Calculated properties

formula	system	theory	remark	result
bare (0001) face of beta-Si3N4	O atom (bonded to C; O-C 1.16 Å) of intact adsorbed dicobalt hexacarbonyl tert-butylacetylene, surface concentration Γ = 0.67 nm⁻²	r2SCAN ΔSCF on r2SCAN+rVV10 geometries	not checked against measurements; the surface is metastable, as it has a lower form; partly dissociated, with a bond stretched by over 18%; at best metastable, as a reacted form is lower; a bond of the surface opens	core-level O 1s binding-energy shift (relative to O bonded to C in gaseous CCTBA) -1.83 eV; initial-state part of the O 1s shift (relative to O bonded to C in gaseous CCTBA) -0.42 eV; final-state (screening) part of the O 1s shift (relative to O bonded to C in gaseous CCTBA) -1.41 eV
a-In-Zn-O (cation ratio In:Zn = 1:5)	O atom (neighbours Zn at 1.98 Å (which has 4 O), Zn at 2.00 Å (4 O), Zn at 2.11 Å (2 O), In at 2.11 Å (5 O); H at 2.30 Å; 2.3 Å from the defect) at an O vacancy with one H 2.3 Å away (charge -1; as H on metal; the missing O was bonded to 1 In and 4 Zn; the metals nearest to the vacant site are Zn at 1.5 Å, Zn at 1.7 Å, Zn at 2.0 Å, Zn at 2.4 Å and In at 2.4 Å)	LAK ΔSCF on r2SCAN geometries	not checked against measurements; a learned potential made the glass; it may ionize in a larger cell; metals trap two of the electrons, and in HSE06 such forms are almost never as stable as charge +1; without the cell's charged background, about 0.2 eV higher per unit of positive charge	core-level O 1s binding-energy shift (relative to its element's mean in the defect-free film) 0.20 eV